Calculated properties

Crystal, Symmetry, System, Functional, Remark, Work function [eV]
Pb₄S₅Sn (010), C2/m, 6.2 Å thick, DFT (LDA), doubtful, 4.15
Pd₄Si₂Sr (001), P4₂/mnm, 3.8 Å thick, r²SCAN+SOC, -, 3.63